compound & space group & case & method & remark & result \\
\hline
TeSe5 & C2 & - & rev-vdW-DF2 & doubtful: it includes the strain energy of another functional's geometry & heat of formation 0.00 eV/atom \\
D022 niobium trialuminide & - & Mn dopant on a Nb site, 1 in 9 & r²SCAN & - & cell length a 3.832 Å; cell parameter along the c axis 8.523 Å; avg. dopant–NN distance (12 neighbors) 2.786 Å; volume change per atom -0.727 % \\
Hf2C & R-3m & (11-20) surface, 8.1 Å film & r²SCAN & doubtful: the average over energy may be far from the value at the Fermi level itself, and can even change the other way & density of states within about 0.2 eV of the Fermi energy 0.667 states/eV per atom \\
Rb2TcCl2Br4(101) surface & I4/mmm & 11.7 Å film & GGA-PBEsol & - & surface energy σ 0.08 J m-2 \\
Ag5ZnIn intermetallic & P4/mmm & Sn dopant on an In site, 1 in 4 & GGA-PBEsol & - & substitution energy E_sub 0.10 eV \\
Pd6SnTe2 & I4mm & - & r²SCAN & - & heat of formation -0.43 eV/atom \\
ScInSe2 & R-3m & (11-20) surface, 7.7 Å film & r²SCAN & - & ionization potential 4.69 eV \\
niobium platinum germanide NbPtGe & Pnma & (001)-oriented surface, 3.7 Å film & r²SCAN & - & surface energy σ 1.68 J m-2 \\
Hf2CoGe2 & P4/mbm & - & LDA & - & density of states within about 0.2 eV of the Fermi energy 0.514 states/eV per atom \\
tetragonal spinel ZnV2O4 & - & Sn dopant on a vanadium site, 1 in 8 & r²SCAN & doubtful: the run may have ended in a false, metastable or unconverged electronic or spin state & density of states within about 0.4 eV of the Fermi energy 0.268 states/eV per atom \\
AsP & P2/m & 2D sheet, 1 layer & rMGGAC & - & ionization potential 6.14 eV \\
Ru2RhNi2Al5 intermetallic & P4mm & - & PET-OMat-S (machine-learned potential) & - & lowest zone-centre optic mode frequency (negative when imaginary) 82.28 cm^-1 \\
In4SbSe3(100) surface & I4/mmm & 8.8 Å film & LDA & - & density of states within about 0.2 eV of the Fermi energy 0.355 states/eV per atom \\
IrCu2Al3 intermetallic & P4/mmm & neutral interstitial N, 24-atom cell, from the pure elements & r2SCAN-L & doubtful: it includes the strain energy of another functional's geometry & E_form 0.76 eV \\
W4Mo3C7 & P-6m2 & - & LDA & doubtful: it includes the strain energy of another functional's geometry & heat of formation -0.23 eV/atom \\
ordered GaP0.75Sb0.25 & I-42m & - & r²SCAN & - & calculated bandgap energy 1.25 eV \\